Simulation summary

Calculations on ordered SnSb₀.₅As₂.₅ [Fmm2, #42] with GGA-PBEsol (remark: doubtful: the cell and its end members may not have kept one structure) yield a mixing energy relative to SnSb₃ and SnAs₃ in the Pmm2 structure of -18.22 meV/atom.